Computed values

HISS gives an O vacancy near the interface of amorphous Al2O3 on monolayer MoS2 (3.7 Å into the amorphous Al2O3 from interface 1, at a site bonded to 3 Al) (remark: one site in one model; one charge is only metastable; includes a wider rearrangement of the stack; the defect moves or rebonds away from this site; not converged with the cell's size; a lower structure may be missing; the same calculation in HSE06 missed its lab check) a thermodynamic charge transition level ε(+2/+1) relative to the valence band maximum of monolayer MoS2 of 4.10 eV and a thermodynamic charge transition level ε(+2/0) relative to the valence band maximum of monolayer MoS2 of 3.46 eV.
HSE06+D3(BJ) predicts that an O vacancy near the interface of amorphous SiO2 on monolayer MoS2 (1.8 Å into the amorphous SiO2 from interface 1) (remark: one site in one model; a metastable level; includes a wider rearrangement of the stack; this method missed its lab check) has a thermodynamic charge transition level ε(+2/+1) relative to the valence band maximum of monolayer MoS2 of 1.42 eV.
TASK gives S on O's site near the interface of amorphous HfO2 on monolayer MoS2 (1.4 Å into the amorphous HfO2 from interface 2, at a site bonded to 4 Hf) (remark: one site in one model; one charge is only metastable; includes a wider rearrangement of the stack; not converged with the cell's size; the same calculation in HSE06 missed its lab check) a thermodynamic charge transition level ε(+2/+1) relative to the valence band maximum of monolayer MoS2 of 1.94 eV.
TASK gives an S vacancy near the h-BN/monolayer MoS2 interface (1.5 Å into the monolayer MoS2 from interface 1) (remark: one site in one model; one charge is only metastable; the defect moves or rebonds away from this site; includes a wider rearrangement of the stack; the same calculation in HSE06 missed its lab check) a thermodynamic charge transition level ε(+1/0) relative to the valence band maximum of monolayer MoS2 of -0.11 eV.